Simulation summary

r²SCAN+rVV10 run on AgGe3Te4Y8 (R-3m, #166) finished: reflectance (450 nm) = 34 %, reflectance (550 nm) = 37 %, reflectance (633 nm) = 37 %, reflectance (650 nm) = 37 %
DFT-r2SCAN run on Ag4Bi3InS8 (R-3m, #166) finished: reflectance (450 nm) = 52 %, reflectance (550 nm) = 47 %, reflectance (633 nm) = 43 %, reflectance (650 nm) = 44 %
DFT-r2SCAN run on CaCo2Si (R-3m, #166) finished: reflectance (450 nm) = 45 %, reflectance (550 nm) = 46 %, reflectance (633 nm) = 52 %, reflectance (650 nm) = 52 %
DFT-r2SCAN run on Sr2Cu3InGe4 (P-4m2) finished: reflectance (450 nm) = 47 %, reflectance (550 nm) = 44 %, reflectance (633 nm) = 45 %, reflectance (650 nm) = 46 %
DFT-r2SCAN run on HfIr3Zn2 (Cmmm, #65) finished: reflectance (450 nm) = 48 %, reflectance (550 nm) = 48 %, reflectance (633 nm) = 48 %, reflectance (650 nm) = 49 %
DFT-r2SCAN run on Pt3Sc2Zn2 (C2/m, #12) finished: reflectance (450 nm) = 42 %, reflectance (550 nm) = 55 %, reflectance (633 nm) = 58 %, reflectance (650 nm) = 57 %
DFT-r2SCAN run on Ag4La3Mg (P4/mmm, #123) finished: reflectance (450 nm) = 54 %, reflectance (550 nm) = 61 %, reflectance (633 nm) = 63 %, reflectance (650 nm) = 63 %
DFT-r2SCAN run on MnFeZn6 (P4/mmm) finished: reflectance (450 nm) = 49 %, reflectance (550 nm) = 50 %, reflectance (633 nm) = 52 %, reflectance (650 nm) = 52 %
r²SCAN+rVV10 run on Y5BTe4 (I4) finished: reflectance (450 nm) = 28 %, reflectance (550 nm) = 28 %, reflectance (633 nm) = 27 %, reflectance (650 nm) = 27 %
DFT-r2SCAN run on Ag4Al4Sr3 (I-43m, #217) finished: reflectance (450 nm) = 57 %, reflectance (550 nm) = 61 %, reflectance (633 nm) = 59 %, reflectance (650 nm) = 58 %
DFT-r2SCAN run on Ca2Au4Ga3Sb (P-4m2) finished: reflectance (450 nm) = 51 %, reflectance (550 nm) = 59 %, reflectance (633 nm) = 63 %, reflectance (650 nm) = 64 %
DFT-r2SCAN run on GaLaPd (P-62m, #189) finished: reflectance (450 nm) = 48 %, reflectance (550 nm) = 55 %, reflectance (633 nm) = 54 %, reflectance (650 nm) = 53 %